First-principles data

Ir in Fm3̄m, brittle cleavage along a (111) sheet of Li solutes occupying Ir lattice sites, Li areal density 3.91 nm⁻², i.e. 1 per 4 in-plane primitive cells, uncharged cell, interlayer spacing 2.22 Å at the cut; r2SCAN+rVV10 on r2SCAN geometries (remark: the same calculation in r2SCAN missed its lab check); change in relaxed ideal work of fracture per Li atom (energy at the new surface minus that in the bulk, negative if embrittling) -0.13 eV; relative change in relaxed work of separation with respect to the pure crystal -1.4 %